Computed values

Within HSE06-D3(BJ)//r2SCAN+rVV10, the reaction O-H* + IMe → O* and (IMe·H)* (IMe = 1,3-dimethylimidazol-2-ylidene) on OH-terminated amorphous SiO2 (4.1 OH nm⁻²) (simulation cell cross-section 1.45 nm²) (remark: not checked against measurements; one patch of a glass that a learned potential made; the reference surface relaxed to a lower form; the slab has a lower form) is found to have a reaction energy (from the separated reactants to the adsorbed products) of -2.19 eV.

Within r²SCAN, Mn_i in β-Si3N4 (remark: a lower state may be missing) is found to have a unpaired electrons (charge +2) of 5, a unpaired electrons (charge +1) of 4, a unpaired electrons (charge 0) of 3, a unpaired electrons (charge -2) of 3, a unpaired electrons (charge -3) of 4 and a unpaired electrons (charge -4) of 1.

Within rev-vdW-DF2//PBE0-D3(BJ), the gas-phase reaction SiCl3OC(CH3)(CHC(CH3)(O)) → CH3C(O)CHCCH2 + SiCl3OH (remark: the same calculation in ωB97M-V missed its lab check on main-group barriers) is found to have an activation enthalpy at 298 K (one step) of 278.6 kJ/mol.

HBr adsorbate on a hydroxylated monoclinic HfO2(001) surface with a bridging OH coverage of 7.6 per nm² (coverage 0.95 per nm², reacted: split into Br (on Hf) and H (on O), 1 Br-H bond opened) was studied in HSE06-D3//r2SCAN+rVV10 (remark: not checked against measurements; other products may be lower), where its reactive adsorption energy from the gas (negative if exothermic) equals -1.81 eV.